Compound & Symmetry & System & Method & DOS within ~0.2 eV of EF [states/eV per atom] \\
\hline
Ga5InAg & P4/mmm, no. 123 & +2.4% biaxial strain in the (110) plane & r2SCAN-L & 0.364 \\